Computed values

r2SCAN gives the recoil ejection of TiO from the surface of initially bare TiN(100), then modified (N replaced by 2 O: 5.6 per nm²) (kick along the outward normal to the group TiO as a whole with ligands that it shared with its neighbours, which has 3 Ti-N, 2 Ti-O and 1 O-Ti bonds to the surface and whose Ti lies 1.77 Å below the highest atom, 0.71 nm² cell at 0 K) a mean Ti–N anchoring bond length, pre-kick of 2.20 Å, a mean Ti–O anchoring bond length, pre-kick of 2.02 Å, an O–Ti distance (bond to the surface, before recoil) of 1.95 Å, a d_Ti–O (intragroup, before kick) of 1.77 Å, a pre-recoil total Bader charge of the fragment of 0.98 e and an initial Bader charge of the Ti recoil atom of 2.03 e.